{"formula": "bare W(110)", "case": "C atom (bonded to H and 2 C, and to W of the surface; one of 2 alike) of intact adsorbed PhSH, coverage 0.88 per nm²", "xc": "PBEsol ΔSCF on r2SCAN+rVV10 geometries", "remark": "its lab check passed, but had no case like this; at best metastable, as a reacted form is lower", "BE(C 1s) relative to the Fermi edge with single-line experimental calibration [eV]": 284.07}